clean (111) surface of copper, reaction [Cl]* + Hf(NMe2)4 → NMe2* + [Cl]Hf(NMe2)3 (Hf(NMe2)4 = tetrakis(dimethylamido)hafnium) at a full inhibitor layer of trichloro(propyl)silane (bound by Si(nPr)Cl3 → SiC3H7Cl2* + Cl*; 2.0 per nm²), in-plane cell area 1.48 nm², pressure of the gas 10 Pa / transition-state theory on optB88-vdW//r²SCAN+rVV10 (remark: not checked against measurements; from a constrained structure, not a true saddle; with estimated vibrations) / log10 of the surface reaction rate constant relative to the adsorbed state, k in s⁻¹, T = 250 °C: 0.8
H_O (one H on an O site) in amorphous Ga2O3, charge state -1, H bonded to Ga (1.53 Å), closest O 2.65 Å away from H / r²SCAN (remark: a learned potential made the glass; this method's wavenumbers just missed their lab check) / frequency of the highest harmonic H mode: 2067 cm⁻¹ / q_Bader(H): -0.41 e
one Nb atom on defect-free freestanding single-layer 1H-MoSe2 / HSE06+rVV10 on r²SCAN+rVV10 geometries (remark: not checked against measurements; assumes that the spin changes freely; a lower state that displaces an atom of the sheet isn't counted) / through-plane migration barrier across the sheet from the deepest site: 1.92 eV
amorphous Ta2O5 with 4.7 OH per nm², MoO2Br2 adsorbed, 1.27 nm² cell, gas at 10 Pa / transition-state theory on r²SCAN+rVV10 (remark: not checked against measurements; includes a surface proton's move; one patch of a glass that a learned potential made; the slab has a lower form) / log10(θ) at adsorption-desorption equilibrium for the intact molecule, 250 °C, reactions ignored: -0.4